Calculated properties

Compound & Space group & Case & Method & Remark & Result \\
\hline
RuTi2TaO8 & Pmmm & - & PET-OMat-S (machine-learned potential) & - & VRH shear modulus G 91.10 GPa; VRH-averaged elastic modulus E 239.5 GPa; polycrystalline Poisson's ratio ν (Hill average) 0.315; polycrystalline longitudinal sound velocity 7.325 km/s; polycrystalline transverse sound velocity 3.809 km/s; Debye temperature from elastic wave velocities 568.1 K \\
Cd3Ba3SiGe2 & R32 & - & SevenNet-0 (machine-learned potential) & - & VRH shear modulus G 14.89 GPa; VRH-averaged elastic modulus E 39.89 GPa; stiffness matrix element C11 67.05 GPa; stiffness matrix element C12 36.12 GPa; stiffness matrix element C13 25.17 GPa; stiffness matrix element C33 66.40 GPa \\
B2 NiMn & Pm-3m & on the lattice of NiAl & PET-OMat-S (machine-learned potential) & - & VRH shear modulus G 42.92 GPa; VRH-averaged elastic modulus E 124.4 GPa; stiffness matrix element C11 420.7 GPa; stiffness matrix element C12 404.4 GPa; stiffness matrix element C44 107.2 GPa; polycrystalline Poisson's ratio ν (Hill average) 0.449 \\
SnSi2 & P3m1 & - & PBEsol & - & VRH shear modulus G 41.46 GPa; VRH-averaged elastic modulus E 103.5 GPa; stiffness matrix element C11 125.9 GPa; stiffness matrix element C12 41.38 GPa; stiffness matrix element C13 34.57 GPa; stiffness matrix element C33 144.9 GPa \\
ordered CdS0.25Se0.5Te0.25 & C2/m & - & PET-OMAD-S (machine-learned potential) & - & VRH shear modulus G 28.37 GPa; VRH-averaged elastic modulus E 73.58 GPa; polycrystalline Poisson's ratio ν (Hill average) 0.297; polycrystalline longitudinal sound velocity 3.758 km/s; polycrystalline transverse sound velocity 2.019 km/s; Debye temperature from elastic wave velocities 236.4 K \\
CdNaP & P6_3mc & - & BLYP & - & VRH shear modulus G 13.87 GPa; VRH-averaged elastic modulus E 35.25 GPa; stiffness matrix element C11 75.72 GPa; stiffness matrix element C12 29.27 GPa; stiffness matrix element C13 3.94 GPa; stiffness matrix element C33 33.80 GPa \\
Fe2Pt3Ni3 & Pmmm & - & MACE-MPA-0 (machine-learned potential) & - & VRH shear modulus G 91.40 GPa; VRH-averaged elastic modulus E 239.9 GPa \\
lithium tetrafluoroantimonate & R-3m & - & SevenNet-0 (machine-learned potential) & - & VRH shear modulus G 16.52 GPa; VRH-averaged elastic modulus E 43.82 GPa; stiffness matrix element C11 92.86 GPa; stiffness matrix element C12 47.29 GPa; stiffness matrix element C13 26.42 GPa; stiffness matrix element C33 40.00 GPa \\
AuNa3O & Pm-3m & - & PBE & - & VRH shear modulus G 20.27 GPa; VRH-averaged elastic modulus E 50.00 GPa; stiffness matrix element C11 61.17 GPa; stiffness matrix element C12 16.35 GPa; stiffness matrix element C44 18.95 GPa \\
FeAu3 & C2/m & - & EAM (force field) & - & VRH shear modulus G 42.71 GPa; VRH-averaged elastic modulus E 118.5 GPa; polycrystalline Poisson's ratio ν (Hill average) 0.388; polycrystalline longitudinal sound velocity 3.664 km/s; polycrystalline transverse sound velocity 1.570 km/s; Debye temperature from elastic wave velocities 211.9 K \\
CdHg3SeTe3 & Pmm2 & - & RPBE & doubtful & VRH shear modulus G 11.37 GPa; VRH-averaged elastic modulus E 30.58 GPa; polycrystalline Poisson's ratio ν (Hill average) 0.345; polycrystalline longitudinal sound velocity 2.709 km/s; polycrystalline transverse sound velocity 1.319 km/s; Debye temperature from elastic wave velocities 132.0 K \\
TaGaC2 & P6_3mc & - & PBEsol & - & VRH shear modulus G 62.48 GPa; VRH-averaged elastic modulus E 166.2 GPa; stiffness matrix element C11 282.1 GPa; stiffness matrix element C12 130.2 GPa; stiffness matrix element C13 91.08 GPa \\